Computed values

* La₃MgBi₅ (P6₃/mcm, No. 193): r2SCAN+rVV10 net magnetic moment 0.0 μB per atom